At the LAK level, AgAuSnO2 [C2/c] shows an electron effective mass m* of 0.46 m₀.
At the PET-MAD-S 1.6 (machine-learned potential) level, ZrHf2Ru3 [P4/mmm] shows a G_Hill of 74.62 GPa, an E_Hill of 190.0 GPa, an elastic constant C11 of 292.9 GPa, an elastic constant C12 of 62.96 GPa, an elastic constant C13 of 63.19 GPa and an elastic constant C33 of 289.9 GPa.